Simulation summary

Calculations on a freestanding MoS2 monolayer with adsorbed W(CO)6 (coverage 0.72 × 10¹⁴ cm⁻², molecular state) with HSE06-D3//r2SCAN+rVV10 (remark: not checked against measurements) yield a ΔE_ads (negative means binding) of -0.60 eV.
With r2SCAN+rVV10, we obtain for Cl2 on alpha-cristobalite SiO2(101) bearing 4.9 surface Si-CH3 groups per nm² (coverage 0.61 × 10¹⁴ cm⁻², molecular state) (remark: not checked against measurements; at best metastable, as a reacted form is lower in r2SCAN+rVV10) a ΔE_ads (negative means binding) of -0.28 eV.
With optB88-vdW//rev-vdW-DF2, we obtain for the reaction RhCp(CO)2* → RhCp(CO)* + CO* on Rh(111) precovered with 10.2 O per nm² (periodic surface cell of 1.57 square nanometres) (remark: the same calculation in rev-vdW-DF2 missed its lab check on clean surfaces' barriers) a barrier height from the adsorbed reactant to the transition state of 0.28 eV, a transition-state energy referenced to the vapour-phase reactant of -2.05 eV and a difference in gas-referenced transition-state energy between the covered and clean surfaces (covered − clean) of 1.08 eV.
With r2SCAN+rVV10, we obtain for the reaction C2H5* → H* + C2H4(g) (β-hydride elimination; the group's β H atom goes to a surface Ge atom that is two bonds from its site) at the two atoms of one dimer (Ge-C2H5 and Ge-H) on otherwise clean 1 ML Ge/Si(001)-(2×1) (2.36 nm² simulation cell) a TS distance between the H and Ge atoms that become bonded of 1.60 angstrom, a d(C–H) at the TS (bond cleaved) of 1.96 angstrom, a R(Ge-C) in the transition-state geometry, shorter of the two bonds broken of 2.30 angstrom, a TS bond length of the longer of the two Ge–C bonds that are cleaved of 3.19 angstrom and a lower limit of the transition-state imaginary frequency of 425 cm^-1.
With r²SCAN, we obtain for gadolinium–gallium co-doped tetragonal Hf0.5Zr0.5O2 (P42/nmc), on 6.25% and 6.25% of cation sites respectively, with 3.12% of O sites vacant as compensation (relaxed lattice parameters and positions (zero stress), one Hf14Zr14Gd2Ga2O62 SQS, no configurational averaging) (remark: not checked against measurements) an orientationally averaged ε∞ of 4.79.
Calculations on near-interfacial V_O defect with one Cl atom added, a-Al2O3 on a-InGaZnO4 (0.6 Å into the a-Al2O3 from interface 1) with r²SCAN (remark: one site in one model; a lower structure may be missing; not checked against measurements) yield a defect passivation energy, Cl2 molecule reference, mid-gap Fermi level of amorphous InGaZnO4 (negative = energy released) of 0.13 eV and an E_reaction (passivation by HCl, −1/2 H2) at EF = E_midgap of a-InGaZnO4, negative for exothermic of 1.10 eV.
Calculations on the Sb–Re pair (neutral atoms, isolated) (lowest potential curve found, separated-atom asymptote set to zero) with scalar-relativistic LDA (remark: not checked against measurements; lacks spin-orbit coupling, which matters here) yield an interaction energy at a separation of 1.1 Å of 187.5 eV, an interaction energy at a separation of 1.2 Å of 121.1 eV, an interaction energy at a separation of 1.3 Å of 78.57 eV, an interaction energy at a separation of 1.4 Å of 51.25 eV, an interaction energy at a separation of 1.5 Å of 32.97 eV and an interaction energy at a separation of 1.6 Å of 20.26 eV.
With ωB97X-D3(BJ), we obtain for the transition state of the gas-phase protolysis SiHCl3 + CH3CH(CH3)OH → SiHCl2OCH(CH3)2 + HCl (singlet path) a length of the developing hydrogen–chlorine bond of 1.74 angstrom and a Mayer bond order between the bond-forming H and Cl atoms of 0.36.